Calculated properties

Within r²SCAN, Li2AgSb in F-43m is found to have an average electronic dielectric constant of 15.43.